Simulation summary

When the point defect Mn_i^{0} in PbSb2O6-type manganese antimonate (27-atom supercell) is calculated with DFT-r2SCAN, the total magnetization of the cell is 20 Bohr magnetons and the maximum site-projected spin moment is 4.303 Bohr magnetons.
We ran DFT-PBEsol on the point defect Va_Mg^{0} (site 3 of 3) in ordered Mg0.375Cd0.625Te (Pm, no. 6) (32-atom supercell) (remark: doubtful) and found that its total magnetization of the cell is 0.355 Bohr magnetons and its maximum site-projected spin moment is 0.059 Bohr magnetons.
We ran OFR2 on the point defect Zr_Sc in ScSi2TaO8 (I-4, no. 82) (1 out of 4) and found that its total magnetization of the cell is 0.998 Bohr magnetons and its maximum site-projected spin moment is 0.193 Bohr magnetons.
When the point defect Ga_Pb in rhombohedral tetracesium lead hexabromide (1 out of 4) is calculated with DFT-r2SCAN, the total magnetization of the cell is 1 Bohr magnetons and the maximum site-projected spin moment is 0.388 Bohr magnetons.
When a neutral I vacancy in Rb4AuICl2 (P2/m) (32-atom cell) is calculated with DFT (LDA) (remark: doubtful), the total magnetization of the cell is 0.478 Bohr magnetons and the maximum site-projected spin moment is 0.045 Bohr magnetons.
When the point defect Va_As^{0} (4-fold site) in Al3B3P4As2 (P3m1, no. 156) (48-atom supercell) is calculated with HLE16, the total magnetization of the cell is 1.003 Bohr magnetons and the maximum site-projected spin moment is 0.444 Bohr magnetons.
We ran vdW-DF-C09 on the point defect Ir_Ge in zirconium germanate (C2/c, no. 15) (1 out of 4) and found that its total magnetization of the cell is 1 Bohr magnetons and its maximum site-projected spin moment is 0.598 Bohr magnetons.
We ran r²SCAN+D3(BJ) on the point defect P_Te in CsAlTe2 (C2/c, no. 15) (1 out of 24) and found that its total magnetization of the cell is 1 Bohr magnetons and its maximum site-projected spin moment is 0.420 Bohr magnetons.
We ran DFT-r2SCAN on the point defect Al_Ge (site 2 of 2) in ordered Sn0.25Ge0.75O2 (C2, no. 5) (1 out of 6) and found that its total magnetization of the cell is 1 Bohr magnetons and its maximum site-projected spin moment is 0.222 Bohr magnetons.
We ran optB86b-vdW on the point defect Au_Cu in elpasolite Rb2NaCuF6 (1 out of 4) and found that its total magnetization of the cell is 4 Bohr magnetons and its maximum site-projected spin moment is 1.061 Bohr magnetons.
We ran r²SCAN+D3(BJ)-ATM on the point defect K_La^{0} in KLaSiS4 (P2_1, no. 4) (28-atom supercell) (remark: doubtful: the moment doesn't fit the electron count, so bands are partly filled on this k-mesh) and found that its total magnetization of the cell is 1.333 Bohr magnetons and its maximum site-projected spin moment is 0.183 Bohr magnetons.
We ran DFT-HSE06 on the point defect P_S in RbEuS2 (R-3m, no. 166) (1 out of 14) and found that its total magnetization of the cell is 41 Bohr magnetons and its maximum site-projected spin moment is 6.244 Bohr magnetons.
When the point defect Va_Br^{0} (3-fold site) in RbTaSBr4 (C2, no. 5) (28-atom supercell) is calculated with r²SCAN+D3(BJ), the total magnetization of the cell is 1 Bohr magnetons and the maximum site-projected spin moment is 0.372 Bohr magnetons.
We ran r²SCAN+rVV10 on the point defect Va_Ga^{0} (site 5 of 6) in ordered In0.25Ga0.75As0.125Sb0.875 (Cm, no. 8) (48-atom supercell) (remark: doubtful: the moment doesn't fit the electron count, so bands are partly filled on this k-mesh) and found that its total magnetization of the cell is 0.778 Bohr magnetons and its maximum site-projected spin moment is 0.124 Bohr magnetons.
We ran optB86b-vdW on the point defect Li_i^{0} in ordered Cs0.5Na0.5PbBr3 (R3, no. 146) (30-atom supercell) and found that its total magnetization of the cell is 0.994 Bohr magnetons and its maximum site-projected spin moment is 0.488 Bohr magnetons.
We ran DFT-r2SCAN on N substituting for O (next to 2 Sc and 1 Ta) in Sc2TaNbO8 (Immm) (4.17% N) and found that its total magnetization of the cell is 1 Bohr magnetons and its maximum site-projected spin moment is 0.544 Bohr magnetons.
When the point defect Br_Se in 1T-vanadium diselenide (P-3m1, no. 164) (1 out of 18) is calculated with HISS, the total magnetization of the cell is 11.86 Bohr magnetons and the maximum site-projected spin moment is 1.810 Bohr magnetons.
We ran DFT-PBEsol on the point defect Sn_Sb (site 4 of 4) in Ga5Al2Sb7 (I-4m2, no. 119) (x_Sn = 7.14%) (remark: doubtful) and found that its total magnetization of the cell is 0.406 Bohr magnetons and its maximum site-projected spin moment is 0.057 Bohr magnetons.
When the point defect F_i^{0} in Y3ScO6 (Cmc2_1, no. 36) (40-atom supercell) is calculated with r²SCAN+rVV10, the total magnetization of the cell is 1 Bohr magnetons and the maximum site-projected spin moment is 0.162 Bohr magnetons.
When the point defect Sr_Ca in double perovskite Ca2CoTeO6 (1 out of 8) is calculated with r²SCAN+rVV10, the total magnetization of the cell is 12 Bohr magnetons and the maximum site-projected spin moment is 2.635 Bohr magnetons.
We ran DFT-PBEsol on the point defect Va_O^{0} in plutonium(III) oxysulfide (P-3m1, no. 164) (30-atom supercell) and found that its total magnetization of the cell is 62 Bohr magnetons and its maximum site-projected spin moment is 4.298 Bohr magnetons.
We ran r²SCAN+rVV10 on substitutional vanadium on the Sn site in SnPtO4 (P2/m, no. 10) (1 out of 4) and found that its total magnetization of the cell is 1 Bohr magnetons and its maximum site-projected spin moment is 0.898 Bohr magnetons.
When the point defect Se_V in CaV2O5 (Pmmn, no. 59) (1 out of 8) is calculated with DFT-PBEsol, the total magnetization of the cell is 1 Bohr magnetons and the maximum site-projected spin moment is 0.755 Bohr magnetons.
When the point defect Bi_Si in chalcopyrite magnesium silicon phosphide (I-42d, no. 122) (1 out of 10) is calculated with SOGGA (remark: doubtful: the moment doesn't fit the electron count, so bands are partly filled on this k-mesh), the total magnetization of the cell is 0.628 Bohr magnetons and the maximum site-projected spin moment is 0.050 Bohr magnetons.
We ran DFT-r2SCAN on F substituting for O (site 3 of 4) in Ca3Mn2O7 (Cmc21) (1 in 28) (remark: not the ground state) and found that its total magnetization of the cell is 25 Bohr magnetons and its maximum site-projected spin moment is 2.768 Bohr magnetons.
When the point defect Ta_Ti in inverse spinel cobalt orthotitanate (Imma, no. 74) (1 out of 4) is calculated with DFT-r2SCAN (remark: not the ground state), the total magnetization of the cell is 23 Bohr magnetons and the maximum site-projected spin moment is 2.603 Bohr magnetons.
We ran DFT-PBEsol on the point defect Ge_Ta in M-yttrium tantalate (1 out of 4) and found that its total magnetization of the cell is 1 Bohr magnetons and its maximum site-projected spin moment is 0.141 Bohr magnetons.
We ran DFT-HSE06 on the point defect Va_Pb^{0} in Pb2HfRuO6 (I4/m, no. 87) (30-atom supercell) and found that its total magnetization of the cell is 8 Bohr magnetons and its maximum site-projected spin moment is 1.679 Bohr magnetons.
When the point defect As_S in CsCu3S2 (P-3m1, no. 164) (1 out of 12) is calculated with DFT-PBEsol (remark: doubtful: the moment doesn't fit the electron count, so bands are partly filled on this k-mesh), the total magnetization of the cell is 0.555 Bohr magnetons and the maximum site-projected spin moment is 0.074 Bohr magnetons.
We ran DFT-PBEsol on the point defect Pb_Ag in ordered Ag2S0.5Se0.5 (P4mm, no. 99) (1 out of 16) (remark: doubtful: the moment doesn't fit the electron count, so bands are partly filled on this k-mesh) and found that its total magnetization of the cell is 0.777 Bohr magnetons and its maximum site-projected spin moment is 0.118 Bohr magnetons.
We ran DFT-r2SCAN on the point defect F_O in ferric vanadate (I-4m2, no. 119) (1 out of 16) (remark: doubtful: the moment doesn't fit the electron count, so bands are partly filled on this k-mesh) and found that its total magnetization of the cell is 0.776 Bohr magnetons and its maximum site-projected spin moment is 3.765 Bohr magnetons.
When the point defect Va_Lu^{0} in KLuO2 (R-3m, no. 166) (28-atom supercell) is calculated with DFT-r2SCAN, the total magnetization of the cell is 3 Bohr magnetons and the maximum site-projected spin moment is 0.337 Bohr magnetons.